Calculated properties

Cs3Cl2I [P-6m2]; RPBE; calculated band gap: 3.96 eV
3C-GaP; LDA; calculated band gap: 1.40 eV [expt.: band gap 2.25 eV (zincblende, 300 K)]